Simulation summary

r2SCAN+rVV10 predicts that Pb (001) bonded to Si-ended CoSi (111) has a separation work of 1.86 J/m2, an adhesion work (no more than twice the surface energy of the metal) of 0.93 J/m2, a contact angle (CA) of 0 degrees and a separation between the metal and substrate slabs of 1.53 Å.
r2SCAN meta-GGA predicts that a Zr2Cu/ZnO (000-1) stack has an interface energy per unit area of -4.72 J/m2.